DFT results

| Compound | Space group | System | Functional | Remark | Result |
|---|---|---|---|---|---|
| PtRu | P4/mmm | +1.8% shear strain between [100] and [001] | MACE-MPA-0 (machine-learned potential) | without LO-TO splitting | highest zone-center phonon 165 cm-1 |
| SrP | C2/m | - | hybrid DFT (HSE06) | doubtful | calculated smallest direct gap 0.462 eV |
| AlAs$_2$In$_2$N | P3m1 | on the lattice of In2AlNSb2 | BLYP | - | density of states within about 0.2 eV of the Fermi level 0.145 states/eV per atom |
| KSc2F7 | Cmmm | - | DFT-PBEsol | without LO-TO splitting | highest zone-center phonon 532 cm-1 |